formula & space group & case & functional & remark & substitution energy E_sub [eV] \\
\hline
t-selenium & - & antimony on a lattice site, 1-in-27 replacement & r2SCAN+rVV10 & doubtful: it includes the strain energy of another functional's geometry & 0.21 \\
Cd2ZnTe3 & I-4m2 & Cu substituting for Zn, 1 in 5 & SevenNet-l3i5 (machine-learned potential) & - & 0.86 \\
orthorhombic Al1 Re3 & Cmcm & gallium at the aluminum position, 1-in-6 replacement & LAK & doubtful: it includes the strain energy of another functional's geometry & 0.40 \\
hexagonal Cu1 Ga2 In1 O4 & P-6m2 & cadmium at the gallium position, 1-in-8 replacement & DFT-r2SCAN & doubtful: it includes the strain energy of another functional's geometry & 3.55 \\
trigonal S2 Te2 V1 W1 & P3m1 & iodine at the tellurium position (next to 3 V), 1-in-8 replacement & PET-OMat-S (machine-learned potential) & doubtful: it includes the strain energy of another functional's geometry & 0.09 \\
B20 rhodium silicide & - & antimony at the silicon position, 1-in-16 replacement & DFT-PBE & doubtful & 1.85 \\
orthorhombic ordered WGe0.5Si1.5 & Fdd2 & gallium at the silicon position (next to 3 Ge, 2 Si and 5 W), 1-in-12 replacement & DFT (LDA) & - & 0.46 \\
rhombohedral ordered Ga0.5Al0.5P & R3m & tellurium at the phosphorus position (next to 3 Al and 1 Ga), biaxially strained by +4.5% in the (0001) plane ({111} in cubic notation), substituted fraction 1/14 & PW91 & doubtful: it includes the strain energy of another functional's geometry & 1.27 \\
chalcopyrite lithium gallium telluride & I-42d & germanium at the gallium position, 1-in-10 replacement & DFT-r2SCAN & - & 1.60 \\
trigonal Ge1 Si2 & P3m1 & phosphorus at the silicon position (next to 4 Si), 1-in-36 replacement & DFT-PBEsol & - & 0.23 \\
trigonal Nb1 S3 Te1 W1 & P3m1 & phosphorus at the sulfur position (site 1 of 3), 1-in-12 replacement & DFT-PBEsol & doubtful: it includes the strain energy of another functional's geometry & 1.84 \\
trigonal Be1 Cd2 Te3 & P3m1 & bismuth at the tellurium position (next to 3 Be and 1 Cd), 1-in-12 replacement & DFT-PBE & doubtful: it includes the strain energy of another functional's geometry & 1.78 \\
TiTaCN & R3m & Se substituting for C, 1 in 7 & DFT (LDA) & doubtful: it includes the strain energy of another functional's geometry & 3.18 \\
ZrCl3 & P63/mcm & W substituting for Zr, 1 in 6 & PBE+D3(BJ) & - & 4.91 \\
rhombohedral IGZO & R3m & nitrogen at the oxygen position (next to 1 Ga and 3 Zn), 1-in-16 replacement & SevenNet-l3i5 (machine-learned potential) & - & 4.34 \\
rhombohedral C4 Hf3 Nb1 & R-3m & phosphorus at the carbon position (next to 6 Hf), 1-in-16 replacement & PET-MAD-S 1.6 (machine-learned potential) & - & 0.63 \\
Pd3P2S8 & P-3m1 & Sb substituting for P, 1 in 4 & MACE-MPA-0+D3(BJ) (machine-learned potential) & - & 1.14 \\
monoclinic ordered Si1.5Ge0.5C & P2_1 & phosphorus at the carbon position (site 1 of 2), 1-in-8 replacement & DFT-PBE & doubtful: it includes the strain energy of another functional's geometry & 0.31 \\
cubic As3 Co4 Sb1 Ti4 & P-43m & tantalum at the titanium position (site 1 of 2), 1-in-8 replacement & MACE-MPA-0 (machine-learned potential) & - & 1.19 \\
monoclinic Mg1 O8 W2 Zn1 & P2 & chlorine at the oxygen position (site 2 of 4), 1-in-16 replacement & DFT-PBE & - & 3.72 \\
rhombohedral Cd1 Pb1 S2 & R-3m & antimony at the lead position, 1-in-7 replacement & DFT-PBEsol & doubtful & 1.37 \\
rhombohedral indium oxide & - & zirconium at the indium position, 1-in-12 replacement & r2SCAN+rVV10 & - & -3.99 \\
hexagonal Al9 Ba1 Fe2 & P6/mmm & cobalt at the iron position, 1-in-4 replacement & DFT-r2SCAN & doubtful: it includes the strain energy of another functional's geometry & -1.01 \\
zinc-blende GaN & F-43m & Se substituting for N, 1 in 16 & DFT-PBE & doubtful & 2.55 \\
cubic Sb3 Ti4 & I-43d & tin at the antimony position, 1-in-12 replacement & PET-OMat-S (machine-learned potential) & - & 0.34 \\
monoclinic Si8 Ti3 W1 & Pm & tin at the silicon position (next to 4 Si and 4 Ti), 1-in-32 replacement & SevenNet-l3i5 (machine-learned potential) & - & 1.15 \\
trigonal Al3 As5 Ga3 Sb1 & P3m1 & phosphorus at the arsenic position (site 3 of 5), 1-in-15 replacement & DFT-PBEsol & doubtful: it includes the strain energy of another functional's geometry & -0.11 \\
tetragonal As3 Rb1 Zn4 & P4/mmm & calcium at the rubidium position, 1-in-4 replacement & SevenNet-l3i5 (machine-learned potential) & - & -0.46 \\
monoclinic Ga1 In1 N5 Sc3 & Cm & magnesium at the scandium position (site 3 of 3), 1-in-9 replacement & PET-MAD-S 1.6 (machine-learned potential) & - & 3.01 \\
PbSn4SeTe4 & Fmm2 & Bi substituting for Te (site 2 of 4), 1 in 12 & r2SCAN+rVV10 & doubtful: it includes the strain energy of another functional's geometry & 1.36 \\
orthorhombic ordered WGe0.25Si1.75 & Amm2 & zinc at the silicon position (site 1 of 5), 1-in-21 replacement & DFT-r2SCAN & - & 0.82 \\
proustite (silver thioarsenite) & - & lead at the arsenic position, 1-in-4 replacement & TPSS & doubtful: it includes the strain energy of another functional's geometry & -0.13 \\